Simulation summary

Task: estimate the r2SCAN meta-GGA result for a neutral H interstitial defect in RbNaIrF₆ (No. 149) (simulation box of 27 atoms).
Answer: calculated maximum gap around the Fermi energy 2.349 eV and calculated E_gap (HOMO-LUMO) 0.000 eV

Q: What does r2SCAN meta-GGA give for Ba replacing Sr in SrYIr₄ (No. 216) (site fraction 1/4)?
A: The DOS within ~0.4 eV of E_F is 0.731 states/eV per atom.

Task: estimate the optB88-vdW result for In₂GaP₂As (No. 164).
Answer: DOS within ~0.4 eV of E_F 0.465 states/eV per atom

Q: What does r2SCAN+D3(BJ) give for a (11-20) slab of La₃ZnN (No. 167) (14.1-Å-thick slab)?
A: The work function is 2.18 eV.

Task: estimate the rVV10 result for a neutral Nb-on-Mo antisite (site 1 of 2) in NbMo2ReS8 (Pmm2) (24-atom cell, from the pure elements).
Answer: formation energy E_f -1.81 eV

Q: What does HSE06 hybrid DFT give for Cl replacing S in stannite Cu₂ZnSiS₄ (site fraction 1/16) (remark: doubtful)?
A: The substitutional energy is 2.16 eV.

Q: What does MACE-MPA-0 (machine-learned potential) give for Ca substituting for Y in YGa3 (Pm-3m) (1 in 8)?
A: The substitutional energy is 0.97 eV.

Task: estimate the MACE-MPA-0+D3(BJ) (machine-learned potential) result for I replacing Br in hexagonal LaBr₃ (site fraction 1/18).
Answer: substitutional energy 0.67 eV

Task: estimate the AM05 result for Nb₃WPt₂Al₆ (No. 160) (remark: doubtful: it includes the strain energy of another functional's geometry).
Answer: enthalpy of formation -0.59 eV atom⁻¹

Task: estimate the r2SCAN+rVV10 result for Sr replacing Nb in 1T-NbSe₂ (No. 164) (site fraction 1/9).
Answer: lattice constant a 3.611 Å, cell parameter along the c axis 6.202 Å, mean dopant–neighbour distance over the 6 closest atoms 2.875 Å and relative change in mean atomic volume 5.946 %

Q: What does r2SCAN meta-GGA give for Ac₂MnNiO₆ (No. 12)?
A: The lattice constant a is 9.600 Å, the lattice parameter b is 5.539 Å and the cell parameter along the c axis is 5.552 Å.

Q: What does MACE-MPA-0 (machine-learned potential) give for Mg substituting for Ag in Sc4Ag2CuAl (R-3m) (1 in 8)?
A: The substitutional energy is 0.49 eV.

Q: What does LDA (VWN) give for a (100) film of Ce2Pd2Cd (about 12 Å thick)?
A: The magnetic moment is 0.28 μ_B/atom.

Q: What does HISS give for neutral antisite vanadium on the In sublattice (site 1 of 2) in ZnIn₂VO₆ (No. 1) (simulation box of 30 atoms)?
A: The calculated E_gap (HOMO-LUMO) is 3.028 eV, the net μ_spin per cell is 5 Bohr magnetons and the maximum spin magnetic moment on a single atom is 1.624 Bohr magnetons.

Q: What does DFT (PBEsol) give for Ta₄NbCN₄ (No. 156)?
A: The DOS within ~0.4 eV of E_F is 0.311 states/eV per atom.

Task: estimate the MACE-MPA-0 (machine-learned potential) result for Sb substituting for Sn in Ca3Ir4Sn4 (I-42m) (1 in 12).
Answer: substitutional energy -0.02 eV

Task: estimate the r2SCAN-L result for La₃IrPd₂Sn₃ (No. 189).
Answer: DOS within ~0.4 eV of E_F 0.465 states/eV per atom

Q: What does HSE06 hybrid DFT give for Ag₄AlGa₃Se₈ (No. 1)?
A: The crystal density is 5.367 g cm⁻³, the nearest-neighbor distance averaged over all atoms is 2.469 Å, the lattice constant a is 6.799 Å, the lattice parameter b is 7.008 Å, the cell parameter along the c axis is 8.438 Å and the average distance from Al to its 4 nearest neighbors is 2.403 Å.

Q: What does HSE06 hybrid DFT give for a (100) slab of ordered Zr₀.₇₅Ti₀.₂₅N (No. 139) (6.7-Å-thick slab) (remark: doubtful: it includes the strain energy of another functional's geometry)?
A: The surface energy σ is 1.44 J/m².

Q: What does HSE06 hybrid DFT give for a neutral Pb interstitial in PbSn3S4 (Pm) (32-atom cell)?
A: The calculated maximum gap around the Fermi energy is 0.915 eV and the calculated E_gap (HOMO-LUMO) is 0.000 eV.

Task: estimate the N12 result for a neutral Co-on-Ni antisite in L10 CoNi (P4/mmm) (32-atom cell, Co-rich) (remark: doubtful: it includes the strain energy of another functional's geometry).
Answer: formation energy E_f 0.00 eV

Task: estimate the HISS result for the (11-20) surface of Sc2TeSe (R-3m) (13.8 Å film).
Answer: calculated band gap 0.00 eV

Task: estimate the DFT (PBEsol) result for a slab cut parallel to the (001) plane of LiCaAs (ca. 8 Å thick, outermost calcium exchanged for strontium).
Answer: ionisation energy 2.17 eV

Q: What does r2SCAN+SOC give for a neutral Nb interstitial in Nb2AuC (R-3m) (28-atom cell)?
A: The DOS within ~0.4 eV of E_F is 0.479 states/eV per atom.